{"formula": "W2Fe3Si", "sg": "P63/mmc, hexagonal", "xc": "r2SCAN meta-GGA", "density [g/cm³]": 12.33, "cohesive energy [eV/atom]": 5.92, "states at Fermi level [per eV per atom]": 0.507}
{"formula": "V3CoGaN", "sg": "P213, cubic", "xc": "r2SCAN meta-GGA", "density [g/cm³]": 7.30, "cohesive energy [eV/atom]": 5.11, "states at Fermi level [per eV per atom]": 0.547}
{"formula": "TaPd2Ge3", "sg": "P212121, orthorhombic", "xc": "r2SCAN meta-GGA", "density [g/cm³]": 10.21, "energy above competing phases [meV/atom]": 188, "cohesive energy [eV/atom]": 4.83, "states at Fermi level [per eV per atom]": 0.23}
{"formula": "Sr2YBiSe5", "sg": "P-1, triclinic", "xc": "r2SCAN meta-GGA", "density [g/cm³]": 5.08, "energy above competing phases [meV/atom]": 21, "cohesive energy [eV/atom]": 4.29}
{"formula": "SiP2N4S", "sg": "P3, trigonal", "xc": "r²SCAN+rVV10", "density [g/cm³]": 2.77, "energy above competing phases [meV/atom]": 101, "cohesive energy [eV/atom]": 4.85}
{"formula": "Mn3TiN3", "sg": "Pmmm", "xc": "r2SCAN meta-GGA", "density [g/cm³]": 6.01, "energy above competing phases [meV/atom]": 72, "cohesive energy [eV/atom]": 5.01, "states at Fermi level [per eV per atom]": 0.47}
{"formula": "FeVSiO5", "sg": "P4122, tetragonal", "xc": "r²SCAN+U", "density [g/cm³]": 3.97}
{"formula": "MgAl2Se4", "sg": "Pnma, orthorhombic", "xc": "r2SCAN meta-GGA", "density [g/cm³]": 4.14, "energy above competing phases [meV/atom]": 20, "cohesive energy [eV/atom]": 3.86}
{"formula": "LaTiVO6", "sg": "Pna21, orthorhombic", "xc": "r2SCAN meta-GGA", "density [g/cm³]": 5.09, "energy above competing phases [meV/atom]": 88, "cohesive energy [eV/atom]": 6.58}
{"formula": "Cu2P2O7", "sg": "P21/m", "measured": "Cu2P2O7 (C2/c): density 4.15 g/cm³", "xc": "r²SCAN+rVV10", "density [g/cm³]": 4.01, "cohesive energy [eV/atom]": 5.02}
{"formula": "ScW2N5", "sg": "P-3, trigonal", "xc": "r2SCAN meta-GGA", "density [g/cm³]": 6.65, "energy above competing phases [meV/atom]": 85, "cohesive energy [eV/atom]": 6.30, "states at Fermi level [per eV per atom]": 0.22}
{"formula": "CaZnHf2N4", "sg": "P2/m", "xc": "r2SCAN meta-GGA", "density [g/cm³]": 8.56, "energy above competing phases [meV/atom]": 18, "cohesive energy [eV/atom]": 5.91}
{"formula": "sodium metaantimonate", "sg": "Cmcm, orthorhombic", "measured": "NaSbO3 (brizziite, R-3): density 4.82 g/cm³ (specific gravity)", "xc": "r2SCAN meta-GGA", "density [g/cm³]": 5.44, "energy above competing phases [meV/atom]": 52, "cohesive energy [eV/atom]": 4.17}
{"formula": "Cu3Si3B2", "sg": "P-1, triclinic", "xc": "r2SCAN meta-GGA", "density [g/cm³]": 4.83, "energy above competing phases [meV/atom]": 127, "cohesive energy [eV/atom]": 4.68}
{"formula": "VSbP", "sg": "Cm", "xc": "r²SCAN+rVV10", "density [g/cm³]": 5.96, "energy above competing phases [meV/atom]": 131, "cohesive energy [eV/atom]": 4.25, "states at Fermi level [per eV per atom]": 0.49}
{"formula": "RbLiFe2O4", "sg": "P21, monoclinic", "xc": "r²SCAN+U", "density [g/cm³]": 3.88, "energy above competing phases [meV/atom]": 39}
{"formula": "niobium monoselenide", "sg": "Pnma, orthorhombic", "xc": "r²SCAN+rVV10", "density [g/cm³]": 6.62, "energy above competing phases [meV/atom]": 44, "cohesive energy [eV/atom]": 5.60, "states at Fermi level [per eV per atom]": 0.27}
{"formula": "Zn3WO5", "sg": "P3", "xc": "r2SCAN meta-GGA", "density [g/cm³]": 7.05, "energy above competing phases [meV/atom]": 116, "cohesive energy [eV/atom]": 4.64}
{"formula": "Hf3Si5", "sg": "P-62m, hexagonal", "xc": "r2SCAN meta-GGA", "density [g/cm³]": 8.68, "energy above competing phases [meV/atom]": 208, "cohesive energy [eV/atom]": 5.74, "states at Fermi level [per eV per atom]": 0.50}
{"formula": "LaCoO3", "sg": "Pnma", "measured": "LaCoO3 (R-3c): density 7280 kg/m³ (298 K, from lattice constants)", "xc": "r²SCAN+U", "density [g/cm³]": 7.09, "energy above competing phases [meV/atom]": -28}
{"formula": "Ni4Pd7Zn", "sg": "P4/mmm", "xc": "r2SCAN meta-GGA", "density [g/cm³]": 10.74, "energy above competing phases [meV/atom]": 46, "cohesive energy [eV/atom]": 4.15, "states at Fermi level [per eV per atom]": 1.11}
{"formula": "ZnB4Sb3", "sg": "P1, triclinic", "xc": "r²SCAN+rVV10", "density [g/cm³]": 5.46, "energy above competing phases [meV/atom]": 119, "cohesive energy [eV/atom]": 4.31, "states at Fermi level [per eV per atom]": 0.17}
{"formula": "YVGe", "sg": "I4/mmm, tetragonal", "xc": "r2SCAN meta-GGA", "density [g/cm³]": 5.74, "energy above competing phases [meV/atom]": 25, "cohesive energy [eV/atom]": 4.92, "states at Fermi level [per eV per atom]": 0.35}
{"formula": "CoPd5Si3", "sg": "Amm2, orthorhombic", "xc": "r2SCAN meta-GGA", "density [g/cm³]": 8.99, "energy above competing phases [meV/atom]": 78, "cohesive energy [eV/atom]": 4.90, "states at Fermi level [per eV per atom]": 0.13}